compound, symmetry, case, functional, E_vac − E_F [eV]
Ru2PtGa3, P4/mmm, "(110) surface, 8.6 Å film", r²SCAN, 4.92
(11-20) Ni5Pd surface, "P-6m2, no. 187", 7.6 Å thick film, N12, 4.27
(10-10) Cu5Si surface, "P-62m, no. 189", 7.6 Å thick film, HSE12s, 4.17
(0001) MoTa4 surface, "R-3m, no. 166", 14.1 Å thick film, MS0, 3.60
AlNiRhY2, -, "(100) thin film, thickness ≈ 8 Å, indices referred to the ordered cell, In substituted for the outermost Al", HSE, 3.72
CuZrHfSi4, -, "(001) thin film, thickness ≈ 7 Å, indices referred to the ordered cell, Au substituted for the outermost Cu", GGA-PBEsol, 4.49
GaAu4Hf, -, "(100) thin film, film thickness ca. 7 Å, Miller indices {110} in the underlying tetragonal lattice, Pd substitution at the outermost Au positions", DFT-LDA, 4.50
La2Pd3Zn6, P-62m, "(10-10) surface, 19.8 Å film", HSE, 3.48